Calculated properties

fluorinated (-111) surface of monoclinic HfO2 with 18.3 F atoms per nm², surface Hf atom (bonded to 4 F and O, and to O and C of the adsorbate; 0.2 Å below the adsorbate-free surface's top heavy atom) beside intact adsorbed AlMe2(OiPr), surface coverage 0.76 nm⁻² / r²SCAN on r²SCAN+rVV10 geometries (remark: the surface is metastable, as it has a lower form; a bond of the surface opens; less sure, as electrons probably drifted into a level that the hole pulls down) / q_Bader(Hf) with the core hole (hole charge included): 2.90 e
monoclinic gallium sesquioxide, complex formed by hafnium replacing gallium and a gallium-site vacancy (HfGa–VGa), charge -2, on the Ga site with 4 O at 1.84 to 1.87 Å, atom: Hf with 6 O at 2.04 to 2.08 Å, part of the defect / r2SCAN / QTAIM atomic charge of Hf in the ground state: 2.62 e